DFT results

RhNi3Se8 (rhodium nickel selenide) (P-3m1, No. 164) / r2SCAN-L / theoretical band gap 0.00 eV
C54 TiGe2 (Fddd), (110) surface, 4.3 Å film / GGA-PBEsol / theoretical band gap 0.00 eV [lab value: bulk TiGe2 (Fddd): band gap 0 eV (metallic, no gap)]
ScRhPtIn (I-4m2), (100) surface, 8.5 Å film / HSE / theoretical band gap 0.00 eV
CuInSn intermetallic (P42/mmc, No. 131), (101) face, thickness t = 10.9 Å / HSE / theoretical band gap 0.00 eV
Zr2Co2Sn intermetallic (P4/mbm, No. 127), (100) face, thickness t = 7.1 Å / r²SCAN / theoretical band gap 0.00 eV
pseudobrookite TiSc2O5, (001) face, thickness t = 10.0 Å / GGA-PBEsol / theoretical band gap 3.46 eV
Ru3PtGeSi3, (110) film, about 11 Å thick, with Ga for the outermost Si / HISS / theoretical band gap 0.00 eV
Sr4Ti4O11 (Pmm2) / HSE / theoretical band gap 0.00 eV